Task: estimate the B3LYP-D4/C-PCM result for H3O⁺-mediated hydrolysis of the Si–C bond of the SiC or SiCO model cluster Si(OH)3-CH2Si(OH)3 in water (dissociative route in 1 M etchant with 3 extra explicit solvent waters) (remark: this method missed its lab check; probably too high, as the hydronium must stay beside the bond).
Answer: Gibbs energy rise at 25 °C (between the two points that set ωB97M-V's barrier) 158.6 kJ/mol